First-principles data

1. wurtzite AlN(0001) film sandwiched between two Pt(111) electrodes under short-circuit boundary conditions, 8 cation planes thick, fcc Pt strained to fit the film, abrupt single-domain model, with 1/3 N added for each outermost cation at its top interface, polarized toward the top interface, planes counted from the interface that the polarization points away from: r2SCAN+rVV10 (remark: not checked against measurements; an electrode reconstructed) out-of-plane polar cation-anion offset in cation plane 7 0.58 Å, out-of-plane polar cation-anion offset in cation plane 8 0.59 Å
2. a shorted capacitor of wurtzite Al0.67Sc0.33N (0001) on Pt(111) and under W-ended WN(0001), 8 cation planes thick, ordered alloy with zigzag chains of the rarer cation, fcc Pt and NiAs-type WN strained to fit the film, abrupt single-domain model, polarized toward the top interface, planes counted from the interface that the polarization points away from: r2SCAN+rVV10 (remark: not checked against measurements) out-of-plane polar cation-anion offset in cation plane 7 0.49 Å, out-of-plane polar cation-anion offset in cation plane 8 0.53 Å